{"formula": "(010) orthorhombic Ba₂Cu₃O₅ surface", "sg": "Immm", "case": "7.9 Å thin film", "xc": "HSE06", "density of states within about 0.2 eV of the Fermi level [states/eV per atom]": 0.267}
{"formula": "(100) tetragonal LaIr₂In₂ surface", "sg": "I4/mmm", "case": "4.3 Å thin film", "xc": "PET-MAD-S 1.6 (machine-learned potential)", "surface energy [J/m²]": 1.12}
{"formula": "(112̄0) hexagonal ThCd₂ surface", "sg": "P6/mmm", "case": "10.0 Å thin film", "xc": "r²SCAN", "work function [eV]": 3.89}
{"formula": "triclinic WMo₃S₃Se₅", "sg": "P1", "case": "neutral Se antisite on the S site (SeS) (site 3 of 3), 24-atom supercell", "xc": "HSE06+D3", "calculated widest gap near the Fermi level [eV]": 1.471, "calculated gap between filled and empty levels [eV]": 1.471}
{"formula": "In5Al3As8", "sg": "Pm", "case": "neutral As vacancy (site 8 of 8), 32-atom cell", "xc": "HISS", "calculated widest gap near the Fermi level [eV]": 0.600, "calculated gap between filled and empty levels [eV]": 0.000}
{"formula": "6R-TaS₂", "case": "Mn dopant on a Ta site (MnTa) (site 1 of 2), 1-in-8 replacement", "xc": "HSE06", "density of states within about 0.4 eV of the Fermi level [states/eV per atom]": 0.296, "largest spin moment on one atom [μB]": 4.112}
{"formula": "tetragonal CsAuS₂", "sg": "P4/mbm", "xc": "r²SCAN", "elastic constant C33 [GPa]": 118.2, "elastic constant C44 [GPa]": 11.85, "Poisson's ratio (Hill average)": 0.286, "longitudinal speed of sound in a polycrystal [km/s]": 2.825, "transverse speed of sound in a polycrystal [km/s]": 1.547, "elastic Debye temperature [K]": 166.1}
{"formula": "SnC", "sg": "C2/m", "xc": "PBEsol", "density of states within about 0.4 eV of the Fermi level [states/eV per atom]": 0.276}
{"formula": "rhombohedral AcFBrI", "sg": "R3m", "case": "two-dimensional crystal, 1-layer slab", "xc": "HSE06+D3(BJ)", "remark": "doubtful", "ionization potential [eV]": 7.36}
{"formula": "trigonal KNaTiF₆", "sg": "P312", "case": "neutral missing F atom (VF), 27-atom supercell", "xc": "r²SCAN", "net spin moment of the cell [μB]": 1, "largest spin moment on one atom [μB]": 0.573}
{"formula": "rhombohedral Ba₄N₂F", "sg": "R3̄m", "case": "As dopant on a N site (AsN), 1-in-8 replacement", "xc": "PBEsol", "density of states within about 0.4 eV of the Fermi level [states/eV per atom]": 0.295}
{"formula": "monoclinic In₄NP₂As", "sg": "Cm", "xc": "PBEsol", "bulk modulus [GPa]": 72}
{"formula": "(111) cubic Cs₂WBr₆ surface", "sg": "Fm3̄m", "case": "12.2 Å thin film", "xc": "PBEsol", "surface energy [J/m²]": 0.08}
{"formula": "monoclinic Sc₅ZrRu₆", "sg": "C2/m", "xc": "SOGGA", "density of states within about 0.4 eV of the Fermi level [states/eV per atom]": 0.872}
{"formula": "Ga2Al3", "sg": "R-3m", "case": "(10-11) surface, 7.5 Å film", "xc": "PBEsol", "work function [eV]": 4.25}
{"formula": "(101) tetragonal Mn₂Al surface", "sg": "I4/mmm", "case": "10.5 Å thin film", "xc": "HSE06", "remark": "doubtful", "work function [eV]": 3.78}
{"formula": "triclinic Cd₂Zn₄STe₅", "sg": "P1", "case": "neutral missing Cd atom (VCd) (next to 1 S and 3 Te), 24-atom supercell", "xc": "HSE06", "calculated widest gap near the Fermi level [eV]": 1.812, "calculated gap between filled and empty levels [eV]": 0.000}
{"formula": "In2AlGaSSe3", "sg": "Pm", "xc": "r2SCAN+D3(BJ)", "density [g/cm³]": 4.735, "mean distance to the nearest neighbour [Å]": 2.445, "lattice constant a [Å]": 6.641, "lattice constant b [Å]": 3.807, "lattice constant c [Å]": 8.541, "β of the conventional cell [°]": 104.8}
{"formula": "InGa3N2As2", "sg": "R3m", "case": "C substituting for N (next to 3 Ga and 1 In), 1 in 8", "xc": "r²SCAN", "lattice constant a [Å]": 3.622, "lattice constant c [Å]": 37.44, "mean distance from the doped site to its 4 nearest neighbours [Å]": 2.119, "change in volume per atom [%]": -0.684}
{"formula": "rhombohedral Mg₂IrAl₃", "sg": "R3̄m", "case": "Au dopant on an Ir site (AuIr), 1-in-8 replacement", "xc": "r²SCAN", "density of states within about 0.4 eV of the Fermi level [states/eV per atom]": 0.346}
{"formula": "β-MgMoO4", "sg": "C2/m", "case": "P substituting for O (site 1 of 5), 1 in 32", "xc": "HSE06", "substitution energy [eV]": 7.35}
{"formula": "AuIn4Sb", "sg": "R-3m", "case": "(11-20) surface, 4.6 Å film", "xc": "HSE12s", "remark": "doubtful", "density of states within about 0.2 eV of the Fermi level [states/eV per atom]": 0.366}
{"formula": "Rb3K2AuBi2", "sg": "R-3m", "case": "neutral Rb-on-Au antisite, 32-atom cell, from the pure elements", "xc": "PBEsol", "formation energy [eV]": 1.66}
{"formula": "(112̄0) hexagonal TaCu₂ surface", "sg": "P6/mmm", "case": "10.5 Å thin film", "xc": "r²SCAN", "density of states within about 0.2 eV of the Fermi level [states/eV per atom]": 0.731}